Task: estimate the r2SCAN result for Zr3Co8Ga (R3m).
Answer: g(EF) 0.98 per eV per atom

Q: What does r2SCAN give for ZnPtAsO6 (P-31c)?
A: The g(EF) is 0.36 per eV per atom.

Task: estimate the r2SCAN result for Sr3Pt2P4 (C2/m).
Answer: g(EF) 0.39 per eV per atom

Task: estimate the r2SCAN result for Ca6PtAg5 (Cmmm).
Answer: g(EF) 0.71 per eV per atom

Task: estimate the r2SCAN result for Zn4CrSe5 (Cm).
Answer: g(EF) 0.27 per eV per atom

Task: estimate the r2SCAN result for PdAu15 (P-6m2).
Answer: g(EF) 0.34 per eV per atom

Task: estimate the r2SCAN result for ScTiNi2Sn2 (R3m).
Answer: g(EF) 0.55 per eV per atom

Task: estimate the r2SCAN result for SrLa3In2 (Pmm2).
Answer: g(EF) 0.46 per eV per atom

Task: estimate the r2SCAN result for Sc3InO2 (Pmmn).
Answer: g(EF) 0.32 per eV per atom

Q: What does r2SCAN give for La6RuSn2 (P-62m)?
A: The g(EF) is 1.11 per eV per atom.

Task: estimate the r2SCAN result for Mg6In2Al (P-62m).
Answer: g(EF) 0.31 per eV per atom

Q: What does r2SCAN give for Yb3Co (Pnma)?
A: The g(EF) is 1.52 per eV per atom.